Calculated properties

Crystal & System & Method & Remark & Specific resistance added to the clean boundary's [fΩ m²] & Specific resistance [fΩ m²] & Mean electron reflection probability (incident from the (5 -14 3) grain) [%] & Mean electron reflection probability (incident from the (-5 -13 6) grain) [%] & Landauer conductance per area [×10¹⁵ S/m²] \\
\hline
interstitial carbon at an asymmetric grain boundary in bcc molybdenum (Σ23, 40.5°, (5 -14 3)∥(-5 -13 6)) & site ranked 3 of 82 from the most stable by a learned potential, 0.66 solute atoms per nm² & PBEsol + Landauer transport & the same calculation in r2SCAN missed its lab check on pure metals' clean boundaries & 0.034 & 0.926 & 54.0 & 53.5 & 0.5807 \\